DFT results

Within DFT-PBE, C15 BiAu2 (external pressure of 1.5 GPa) is found to have a lowest optical phonon frequency at Γ (imaginary shown as negative) of 15.52 cm^-1.
ZrGeSi4N8 (Pm) was studied in GFN1-xTB (tight binding), where its lowest optical phonon frequency at Γ (imaginary shown as negative) equals 74.91 cm^-1.
Within PET-MAD-S 1.6 (machine-learned potential), WHfCSi (R3m) is found to have a lowest optical phonon frequency at Γ (imaginary shown as negative) of 120.9 cm^-1.
Within DFT-PBEsol, ZrPbO3 (Amm2) (-1.5% (100) biaxial strain) is found to have a lowest optical phonon frequency at Γ (imaginary shown as negative) of -90.00 cm^-1.
Al2Pt (I4/mmm) (-2% (001) biaxial strain) was studied in DFT-PBE, where its lowest optical phonon frequency at Γ (imaginary shown as negative) equals 169.0 cm^-1.
HgInAsS3 (Cc) was studied in PET-MAD-S 1.6 (machine-learned potential), where its lowest optical phonon frequency at Γ (imaginary shown as negative) equals 24.05 cm^-1.
Cu2Al3 (P-3m1) (+0.8% biaxial strain in the (0001) plane) was studied in DFT-PBE, where its lowest optical phonon frequency at Γ (imaginary shown as negative) equals 109.6 cm^-1.
As2Te2S (R3m) was studied in PBE+D3(BJ), where its lowest optical phonon frequency at Γ (imaginary shown as negative) equals -50.79 cm^-1.
4H-Ge (P63/mmc) (+2.25% (0001) biaxial strain) was studied in DFT (LDA), where its lowest optical phonon frequency at Γ (imaginary shown as negative) equals 50.20 cm^-1.
NaKHI (P4mm) was studied in DFT-PBE, where its lowest optical phonon frequency at Γ (imaginary shown as negative) equals 38.42 cm^-1, its direction-averaged optical dielectric constant equals 2.805, its mean long-wavelength refractive index equals 1.675 and its linear birefringence (e-ray index minus o-ray index) equals -0.056.
Within DFT-PBEsol, antiperovskite Ca3PbO (Pm-3m) (+2% uniaxial strain along [110], other dimensions held) is found to have a lowest optical phonon frequency at Γ (imaginary shown as negative) of 94.81 cm^-1.
Within SevenNet-0+D3(BJ) (machine-learned potential), ordered NaTa0.5Nb0.5O3 (R3) (-1.5% (0001) biaxial strain) is found to have a lowest optical phonon frequency at Γ (imaginary shown as negative) of 87.96 cm^-1.
Within DFT (LDA), sinoite (Si2N2O) (+2% (001) biaxial strain) is found to have a lowest optical phonon frequency at Γ (imaginary shown as negative) of 181.9 cm^-1.
BAlP2 (P-4m2) was studied in MACE-MPA-0 (machine-learned potential), where its lowest optical phonon frequency at Γ (imaginary shown as negative) equals 162.5 cm^-1.
Within PBE+D3(BJ), MgI2 (R-3m) (+3% biaxial strain in the (0001) plane, other dimensions held) is found to have a lowest optical phonon frequency at Γ (imaginary shown as negative) of 62.04 cm^-1.
Within MACE-MPA-0 (machine-learned potential), OsTaLi2O6 (R3) is found to have a lowest optical phonon frequency at Γ (imaginary shown as negative) of 144.6 cm^-1.
Within DFT-PBEsol, cubic perovskite MgRbF3 (Pm-3m) is found to have a lowest optical phonon frequency at Γ (imaginary shown as negative) of 146.3 cm^-1, a direction-averaged optical dielectric constant of 2.232, a mean long-wavelength refractive index of 1.494 and a linear birefringence (e-ray index minus o-ray index) of 0.000.
Within PET-OMat-S (machine-learned potential), Fe2MgSr3O6 (P4/mmm) is found to have a lowest optical phonon frequency at Γ (imaginary shown as negative) of -40.72 cm^-1.
Within SevenNet-l3i5 (machine-learned potential), VNb4Ta3N8 (Cm) is found to have a lowest optical phonon frequency at Γ (imaginary shown as negative) of 105.7 cm^-1.
antifluorite SnMg2 was studied in MACE-MPA-0 (machine-learned potential), where its lowest optical phonon frequency at Γ (imaginary shown as negative) equals 190.2 cm^-1.
A 2D sheet of WS2 was studied in DFT-PBEsol, where its lowest optical phonon frequency at Γ (imaginary shown as negative) equals 295.2 cm^-1.
AlGa2PAs2 (P3m1) was studied in DFT-PBEsol, where its lowest optical phonon frequency at Γ (imaginary shown as negative) equals 55.63 cm^-1.
A sheet of TaSe2 (-2% biaxial strain in its plane) was studied in PET-OMat-S (machine-learned potential), where its lowest optical phonon frequency at Γ (imaginary shown as negative) equals 138.9 cm^-1.
BN (Fmm2) (+2.4% biaxial strain in the (010) plane) was studied in rev-vdW-DF2, where its lowest optical phonon frequency at Γ (imaginary shown as negative) equals 751.2 cm^-1.
SnCuNi2 (F-43m) was studied in PET-OMat-S (machine-learned potential), where its lowest optical phonon frequency at Γ (imaginary shown as negative) equals 152.2 cm^-1.
Within PET-OMAD-S (machine-learned potential), HgCdSTe (P3m1) (-0.75% uniaxial strain along [11-20]) is found to have a lowest optical phonon frequency at Γ (imaginary shown as negative) of 19.86 cm^-1.
Within GFN1-xTB (tight binding), MoW2S6 (P3m1) (remark: doubtful: it relaxed to a cell whose proportions differ from the given one's by over 8%) is found to have a lowest optical phonon frequency at Γ (imaginary shown as negative) of 21.00 cm^-1.
Within GFN1-xTB (tight binding), ordered AlP0.75As0.25 (Pmm2) is found to have a lowest optical phonon frequency at Γ (imaginary shown as negative) of 80.24 cm^-1.
Within DFT-PBEsol, Mg2HgSeTe2 (P3m1) is found to have a lowest optical phonon frequency at Γ (imaginary shown as negative) of 23.99 cm^-1.
Within DFT-PBE, B2PN (P-4m2) is found to have a lowest optical phonon frequency at Γ (imaginary shown as negative) of 410.1 cm^-1.
Within DFT-PBEsol, a sheet of SnPtSe2S2 (+3% biaxial strain in its plane) is found to have a lowest optical phonon frequency at Γ (imaginary shown as negative) of 85.39 cm^-1.
Within MACE-MPA-0 (machine-learned potential), CaPbTi2O6 (I4mm) is found to have a lowest optical phonon frequency at Γ (imaginary shown as negative) of -50.29 cm^-1.